DFT results

Q: What does r2SCAN give for C3 Cd1 N3 Rb1 S3 (P21/c)?
A: The E$_{form}$ is -0.17 eV per atom.

Task: estimate the r2SCAN result for In$_{4}$ZnBa (Cmcm, orthorhombic).
Answer: E$_{form}$ -0.34 eV per atom

Task: estimate the r2SCAN result for Al$_{2}$FeMnCr$_{2}$ (P4mm, tetragonal).
Answer: E$_{form}$ -0.08 eV per atom

Task: estimate the r2SCAN result for CePt2Sn2 (P4/nmm).
Answer: E$_{form}$ -0.91 eV per atom

Q: What does r2SCAN+rVV10 give for InCu$_{2}$Te$_{2}$S (Cc, monoclinic)?
A: The E$_{form}$ is -0.31 eV per atom.

Task: estimate the r2SCAN+rVV10 result for Ti$_{2}$CsBr$_{9}$ (P2/c, monoclinic).
Answer: E$_{form}$ -1.50 eV per atom

Q: What does r2SCAN give for Al$_{3}$AuIrNiZr$_{3}$ (P$\bar{6}$, hexagonal)?
A: The E$_{form}$ is -0.83 eV per atom.

Q: What does r2SCAN+rVV10 give for TbSb$_{3}$S$_{6}$ (P2$_{1}$/m, monoclinic)?
A: The E$_{form}$ is -0.85 eV per atom.

Q: What does r2SCAN give for Au4InSb (P2/c)?
A: The E$_{form}$ is -0.05 eV per atom.

Task: estimate the r2SCAN+rVV10 result for ReAgNaCl$_{6}$ (P$\bar{3}$1c, trigonal).
Answer: E$_{form}$ -1.14 eV per atom

Task: estimate the r2SCAN result for La6RhSn2 (P-62m).
Answer: E$_{form}$ -0.68 eV per atom

Q: What does r2SCAN give for YC$_{2}$ (C2/m, monoclinic)?
A: The E$_{form}$ is -0.38 eV per atom.
As measured, YC2 (tetragonal, I4/mmm) has a formation enthalpy of -113 kJ/mol (298 K).